DFT results

When CuInHfS4 (Imma) is calculated with r²SCAN, the electron density of states mass is 0.37 m_e, the effective density of conduction states at 300 K is 5.7e+18 per cm³, the distance to the next conduction band is 0.54 eV, the hole mass is 0.92 m_e, the hole density of states mass is 1.2 m_e and the effective density of valence states at 300 K is 3.5e+19 per cm³.